Q: What does r²SCAN give for K2MoO4 (space group #12)?
A: The ⟨q_Bader⟩(K) is 0.88 e, the ⟨q_Bader⟩(Mo) is 2.66 e and the ⟨q_Bader⟩(O) is -1.10 e.

Task: estimate the r²SCAN result for Sr6Ca12Mg (space group #148).
Answer: ħω_p 2.31 eV, √⟨v_F²⟩ 2.72 ×10⁵ m/s, figure of merit ρ0λ 27.1 ×10⁻¹⁶ Ω m², ħω_p,min 2.29 eV, Drude plasma energy (maximum over directions) 2.32 eV and ρ0λ along the best axis 26.4 ×10⁻¹⁶ Ω m²

Task: estimate the r²SCAN+rVV10 result for LiICl4 (space group #14).
Answer: me* at 8° from a 0.33 mₑ, electron m* at 8° relative to the a–b plane normal 2.1 mₑ and electron effective mass along the b axis 22 mₑ

Q: What does r²SCAN give for ErAgS2 (space group #109)?
A: The density is 6.56 g/cm3.

Q: What does r²SCAN shifted to the HSE06 gap give for Ag2ZrF8 (space group #164)?
A: The refractive index at 589 nm (E ⊥ c) is 1.67 and the refractive index for 589 nm light polarised parallel to the c-axis is 3.78.

Task: estimate the r²SCAN+rVV10 result for Y2MgBi (space group #123).
Answer: Y 4d orbital occupancy per atom 2.3, band center ε_4d − EF of occupied Y states -1.68 eV, Bi 6s orbital occupancy per atom 1.6, band center ε_6s − EF of occupied Bi states -11.28 eV, Bi 6p orbital occupancy per atom 3.9 and band center ε_6p − EF of occupied Bi states -2.88 eV

Task: estimate the r²SCAN result for La2PdPtGe4 (space group #38).
Answer: imaginary dielectric function ε2 (interband only) at 0.5 eV 50, imaginary dielectric function ε2 (interband only) at 0.75 eV 45, imaginary dielectric function ε2 (interband only) at 1 eV 30, imaginary dielectric function ε2 (interband only) at 1.25 eV 18, imaginary dielectric function ε2 (interband only) at 1.5 eV 16 and imaginary dielectric function ε2 (interband only) at 2 eV 15

Task: estimate the r²SCAN result for Er3Pt2Ga9 (space group #71).
Answer: modulus of rigidity (G) 59.4 GPa, Young's modulus of elasticity 149 GPa, Poisson ratio 0.26, density 10 g/cm3, modulus of hydrostatic compression 101 GPa and universal elastic anisotropy index 0.48

Q: What does r²SCAN give for Ca2Co5B4 (space group #69)?
A: The modulus of rigidity (G) is 102 GPa, the Young's modulus of elasticity is 255 GPa, the Poisson ratio is 0.25, the density is 5.63 g/cm3, the modulus of hydrostatic compression is 167 GPa and the universal elastic anisotropy index is 0.16.

Q: What does r²SCAN+U give for Rb2KVF6 (space group C2/m)?
A: The minimum V–F interatomic distance is 1.94 angstrom, the minimum K–F interatomic distance is 2.53 angstrom and the minimum Rb–F interatomic distance is 2.85 angstrom.

Task: estimate the r²SCAN result for Sr5Ag2O8 (space group I4/mmm).
Answer: electron eff. mass (ab plane) 0.44 mₑ and effective mass of electrons along the crystallographic c axis 3.1 mₑ

Task: estimate the r²SCAN+rVV10 result for As3Se2 (space group #166).
Answer: average interband ε₂ between 800 and 2500 nm 11